DFT results

| formula | system | theory | remark | result |
|---|---|---|---|---|
| free-standing Hf0.5Zr0.5O2 slab (parent phase: polar orthorhombic Pca21, orientation: (111), cation layers: 5) | c-axis polarization, alternating hafnium and zirconium planes, HF uptake of 4 per 45 Å² per side | r²SCAN+rVV10 | not checked against measurements | effective CN in cation plane 1, counted from the surface toward which the polarization points 6.5; effective CN in cation plane 2, counted from the surface toward which the polarization points 6.6; effective CN in cation plane 3, counted from the surface toward which the polarization points 6.6; effective CN in cation plane 4, counted from the surface toward which the polarization points 6.6; effective CN in cation plane 5, counted from the surface toward which the polarization points 6.6 |
| unsupported (001) nanosheet comprising 12 cationic layers of m-HfO2 (P21/c) | clean slab | r²SCAN+rVV10 | not checked against measurements | effective CN in cation plane 1, numbered from the surface inward and averaged over both faces 4.9; effective CN in cation plane 2, numbered from the surface inward and averaged over both faces 6.4; effective CN in cation plane 3, numbered from the surface inward and averaged over both faces 6.7; effective CN in cation plane 4, numbered from the surface inward and averaged over both faces 6.7; effective CN in cation plane 5, numbered from the surface inward and averaged over both faces 6.7; effective CN in cation plane 6, numbered from the surface inward and averaged over both faces 6.8 |
| freestanding ZrO2 membrane with (010) faces and 8 cation layers, derived from the centrosymmetric Pbcn polymorph | Miller indices referred to a 5.0 × 5.6 × 5.2 Å cell, clean surface | r²SCAN+rVV10 | not checked against measurements; the Pbcn crystal isn't quite a minimum; the film left that phase as it relaxed, and what it became depends on the search | effective CN in cation plane 1, numbered from the surface inward and averaged over both faces 4.8; effective CN in cation plane 2, numbered from the surface inward and averaged over both faces 6.1; effective CN in cation plane 3, numbered from the surface inward and averaged over both faces 6.5; effective CN in cation plane 4, numbered from the surface inward and averaged over both faces 6.6 |